First-principles data

Crystal  Space group  Case  Theory  Substitutional energy [eV]
AlB2-type YB₂  -  gadolinium-for-yttrium substitution, 1 in 18  SevenNet-0 (machine-learned potential)  0.2
Y6RhZn  C2/m  Al substituting for Zn, 1 in 4  r2SCAN  0.1
Ti₂Sn  Cmcm, #63  antimony-for-tin substitution, 1 in 12  r2SCAN+D3(BJ)-ATM  -0.4
Sc₄AsSe₃  I4/mmm, #139  silicon-for-arsenic substitution, 1 in 4  PET-MAD-S 1.6 (machine-learned potential)  1.3